DFT-PBEsol gives the band of the bend of CH bonded to two C and O (2 modes per cell) at the reacting site after the step O-HfCl3* + iPrOH → O-HfCl2(OiPr)* + HCl (earlier: HfCl4 binds at O-H and loses Cl as HCl) on hydroxylated α-cristobalite SiO$_{2}$(101) (single silanols, 4.9 OH/nm²) (1.6 nm² cell) (remark: not checked against measurements; another conformer than in r2SCAN+rVV10; the product may have lower forms) an infrared intensity (per cell, field normal to the surface) of 0.2 km/mol.

r2SCAN+rVV10 gives the reaction Ta-N + HCl → Ta-Cl + H-N of one molecule with one Ta-N bond in Ta$_{3}$N$_{5}$ in non-crystalline form (at one 2.06 Å bond picked as typical, with the attacked Ta bonded to 5 N, and the leaving N to 4 Ta at angles of 100°, 112° and 134° to the bond, in the product) (remark: a learned potential made the glass; other bonds change too; the molecule splits at another bond first; the attacked bond doesn't fully break) a Bader charge of the attacked Ta of 2.58 e, a Bader charge of the leaving N of -1.52 e, a Bader charge of the molecule's Cl of -0.70 e and a Bader charge of the transferred H of 0.39 e.

rev-vdW-DF2 gives the PtSSe-on-SnS$_{2}$ bilayer, AbC CbA stacked, with the PtSSe layer ordered Se-Pt-S upward (sites lettered from the bottom, anions in capitals, strained to a common lattice) (remark: not checked against measurements) an electrostatic potential step (vacuum above minus below) of -733.3 mV.

TASK on r2SCAN geometries predicts that BP:C (F-43m, [C] = 1.3×10²¹ cm⁻³, 3.12% of the P sublattice) (periodic array of neutral dopants, at the undoped r2SCAN lattice, no spin-orbit coupling) (remark: not checked against measurements) has a shift of the valence band edge on doping (aligned at the host's cores) of 0.109 eV, a spectral weight kept by the valence band edge of 98 %, a share of the valence band edge on C of 2.3 %, a shift of the conduction band edge on doping (aligned at the host's cores) of 0.104 eV, a spectral weight kept by the conduction band edge of 99 % and a share of the conduction band edge on C of 0.3 %.